Simulation summary

r²SCAN gives an O atom (bonded to 2 In and 1 Ga; 3.07 Å from the defect) at an O vacancy holding one H (charge -1; as H on metal; the missing O was bonded to 3 In and 1 Ga; nearest metals Ga at 1.5 Å, Zn at 1.9 Å, Ga at 2.2 Å, Zn at 3.2 Å and Ga at 3.3 Å) in am-InGaZnO₄ (remark: not checked against measurements; a learned potential made the glass; metals trap two of the electrons, and in HSE06 such forms are almost never as stable as charge +1; without the cell's charged background, about 0.2 eV higher per unit of positive charge; with the core hole its sign may differ) an initial-state O 1s binding-energy shift (relative to its element's mean in the defect-free film) of -0.80 eV and an initial-state O 1s binding-energy shift (relative to the same atom without the defect) of -0.22 eV. r²SCAN predicts that an O atom (bonded to 3 Ga; 2.66 Å from the defect) at an O vacancy holding one H (charge +1; as H on metal; the missing O was bonded to 4 Ga; nearest metals Ga at 1.8 Å, Ga at 2.1 Å, Ga at 2.2 Å, Ga at 2.3 Å and Ga at 3.4 Å) in amorphous Ga2O3 (remark: not checked against measurements; a learned potential made the glass; without the cell's charged background, about 0.2 eV higher per unit of positive charge; with the core hole its sign may differ) has an initial-state O 1s binding-energy shift (relative to its element's mean in the defect-free film) of 0.36 eV and an initial-state O 1s binding-energy shift (relative to the same atom without the defect) of -0.06 eV. r²SCAN gives an O atom (bonded to 1 In, 1 Ga and 1 Zn; 3.86 Å from the defect) at interstitial H (charge +1; as a hydroxyl; nearest metals Ga at 2.4 Å, Zn at 2.5 Å, Ga at 3.2 Å, In at 3.3 Å and In at 3.6 Å) in amorphous indium gallium zinc oxide with an atomic ratio of In:Ga:Zn = 1:1:2 (remark: not checked against measurements; a learned potential made the glass; without the cell's charged background, about 0.2 eV higher per unit of positive charge; with the core hole its sign may differ) an initial-state O 1s binding-energy shift (relative to its element's mean in the defect-free film) of -0.12 eV and an initial-state O 1s binding-energy shift (relative to the same atom without the defect) of 0.10 eV. r²SCAN predicts that an O atom (bonded to 2 In and 2 Zn; 2.52 Å from the defect) at interstitial H (charge +1; as a hydroxyl; nearest metals Zn at 2.3 Å, Zn at 2.4 Å, Zn at 2.4 Å, In at 2.5 Å and Ga at 3.0 Å) in amorphous indium gallium zinc oxide with an atomic ratio of In:Ga:Zn = 4:2:3 (remark: not checked against measurements; a learned potential made the glass; without the cell's charged background, about 0.2 eV higher per unit of positive charge; with the core hole its sign may differ) has an initial-state O 1s binding-energy shift (relative to its element's mean in the defect-free film) of 0.44 eV and an initial-state O 1s binding-energy shift (relative to the same atom without the defect) of 0.09 eV. r²SCAN predicts that an O atom (bonded to 3 Ga and 1 Zn; to 2 Ga and 1 Zn without the defect; 3.24 Å from the defect) at interstitial H (charge -1; as a hydroxyl; nearest metals Ga at 2.4 Å, Zn at 2.6 Å, Ga at 2.6 Å, Ga at 2.6 Å and In at 2.9 Å) in amorphous indium gallium zinc oxide with an atomic ratio of In:Ga:Zn = 2:1:1 (remark: not checked against measurements; a learned potential made the glass; the structure isn't a minimum in HSE06; metals trap two of the electrons, and in HSE06 such forms are almost never as stable as charge +1; includes a lasting rearrangement of the glass; without the cell's charged background, about 0.2 eV higher per unit of positive charge; with the core hole its sign may differ) has an initial-state O 1s binding-energy shift (relative to its element's mean in the defect-free film) of 0.67 eV and an initial-state O 1s binding-energy shift (relative to the same atom without the defect) of 0.83 eV. r²SCAN predicts that an O atom (neighbours Zn at 2.02 Å (which has 4 O), Zn at 2.04 Å (4 O), In at 2.13 Å (5 O), In at 2.57 Å (6 O), In at 2.62 Å (5 O); 1.77 Å from the defect) at an O vacancy (charge +2; the missing O was bonded to 3 In and 1 Zn; nearest metals In at 2.0 Å, In at 2.2 Å, In at 2.6 Å, Zn at 2.8 Å and Zn at 2.9 Å) in amorphous indium zinc oxide with an atomic In:Zn ratio of 1:3 (remark: not checked against measurements; a learned potential made the glass; includes a lasting rearrangement of the glass; without the cell's charged background, about 0.2 eV higher per unit of positive charge; with the core hole its sign may differ) has an initial-state O 1s binding-energy shift (relative to its element's mean in the defect-free film) of 0.13 eV and an initial-state O 1s binding-energy shift (relative to the same atom without the defect) of 0.48 eV. r²SCAN predicts that an O atom (bonded to 2 In and 2 Zn; 3.42 Å from the defect) at an O vacancy holding one H (charge -1; as H on metal; the missing O was bonded to 1 In, 1 Ga and 2 Zn; nearest metals Zn at 1.9 Å, Ga at 1.9 Å, In at 2.2 Å, Zn at 2.3 Å and Zn at 3.4 Å) in amorphous In-Ga-Zn oxide (In:Ga:Zn = 5:1:6) (remark: not checked against measurements; a learned potential made the glass; it may ionize in a larger cell; metals trap two of the electrons, and in HSE06 such forms are almost never as stable as charge +1; without the cell's charged background, about 0.2 eV higher per unit of positive charge; with the core hole its sign may differ) has an initial-state O 1s binding-energy shift (relative to its element's mean in the defect-free film) of 0.06 eV and an initial-state O 1s binding-energy shift (relative to the same atom without the defect) of 0.11 eV. r²SCAN gives an O atom (bonded to 1 In, 1 Ga and 1 Zn; 3.87 Å from the defect) at interstitial H (charge +1; as a hydroxyl; nearest metals Zn at 2.4 Å, Zn at 2.4 Å, In at 2.7 Å, In at 3.4 Å and Ga at 3.5 Å) in amorphous indium gallium zinc oxide with an atomic ratio of In:Ga:Zn = 2:2:1 (remark: not checked against measurements; a learned potential made the glass; without the cell's charged background, about 0.2 eV higher per unit of positive charge; with the core hole its sign may differ) an initial-state O 1s binding-energy shift (relative to its element's mean in the defect-free film) of 0.74 eV and an initial-state O 1s binding-energy shift (relative to the same atom without the defect) of 0.12 eV. r²SCAN predicts that an O atom (bonded to 1 In and 3 Zn; 2.84 Å from the defect) at interstitial H (charge -1; as a hydroxyl; nearest metals In at 2.6 Å, In at 2.6 Å, Zn at 2.7 Å, Zn at 2.8 Å and Zn at 3.0 Å) in amorphous indium gallium zinc oxide with an atomic ratio of In:Ga:Zn = 2:1:2 (remark: not checked against measurements; a learned potential made the glass; it may ionize in a larger cell; metals trap two of the electrons, and in HSE06 such forms are almost never as stable as charge +1; includes a lasting rearrangement of the glass; without the cell's charged background, about 0.2 eV higher per unit of positive charge; with the core hole its sign may differ) has an initial-state O 1s binding-energy shift (relative to its element's mean in the defect-free film) of 0.04 eV and an initial-state O 1s binding-energy shift (relative to the same atom without the defect) of 0.14 eV. r²SCAN predicts that an O atom (bonded to 2 In and 1 Zn; 3.32 Å from the defect) at interstitial H (charge -1; as a hydroxyl; nearest metals Zn at 2.3 Å, Ga at 2.4 Å, Zn at 2.7 Å, In at 2.8 Å and Ga at 2.8 Å) in amorphous In-Ga-Zn oxide (In:Ga:Zn = 3:1:2) (remark: not checked against measurements; a learned potential made the glass; it may ionize in a larger cell; metals trap two of the electrons, and in HSE06 such forms are almost never as stable as charge +1; includes a lasting rearrangement of the glass; without the cell's charged background, about 0.2 eV higher per unit of positive charge; with the core hole its sign may differ) has an initial-state O 1s binding-energy shift (relative to its element's mean in the defect-free film) of -0.35 eV and an initial-state O 1s binding-energy shift (relative to the same atom without the defect) of -0.04 eV. r²SCAN predicts that an O atom (bonded to 2 In and 2 Zn; 3.16 Å from the defect) at an O vacancy (charge 0; the missing O was bonded to 2 In, 1 Ga and 1 Zn; nearest metals Zn at 1.8 Å, In at 1.8 Å, Ga at 2.3 Å, In at 2.6 Å and Zn at 3.3 Å) in amorphous indium gallium zinc oxide with an atomic ratio of In:Ga:Zn = 1:3:6 (remark: not checked against measurements; a learned potential made the glass; it may ionize in a larger cell; with the core hole its sign may differ) has an initial-state O 1s binding-energy shift (relative to its element's mean in the defect-free film) of 0.33 eV and an initial-state O 1s binding-energy shift (relative to the same atom without the defect) of 0.03 eV.